Calculated properties

Compound & Case & Functional & Remark & Effective coordination number of O & Mean bond length of O [Å] \\
\hline
silicon-doped, cation-deficient Zn0.67Mg0.33O, hexagonal BN-like polymorph with planarity enforced, 4.17% dopant and 4.17% compensating vacancies on cation sites & fully relaxed Zn28Mg16Si2O48 supercell, one special quasi-random structure & r2SCAN+rVV10 & - & 4.2 & 1.987 \\
Hf0.5Zr0.5O2 + 12.5 at.% Gd (cation basis), orthorhombic Pbca, antipolar, with 3.12% of O sites empty to balance the dopant charge & epitaxially strained to the (001) plane of the polar phase at -2% biaxial strain, in its own lowest-energy orientation, single Hf14Zr14Gd4O62 SQS & r2SCAN+rVV10 & - & 3.3 & 2.142 \\
tetragonal (P42/nmc) ZrO2 co-doped with 9.38 at.% La and 9.38 at.% V (cation basis) & fully relaxed Zr26La3V3O64 supercell, one special quasi-random structure & r2SCAN+rVV10 & the tetragonal cell is distorted, and is tetragonal only on average & 2.8 & 2.077 \\
antipolar orthorhombic (Pbca) Hf0.5Zr0.5O2 with Tb on 18.8% of the cation sites and compensating vacancies on 4.69% of the O sites & stress-free, one quasi-random Hf13Zr13Tb6O61 cell & r2SCAN+rVV10 & the antipolar phase is strongly distorted; a more distorted form of the stress-free antipolar phase is lower & 3.4 & 2.159 \\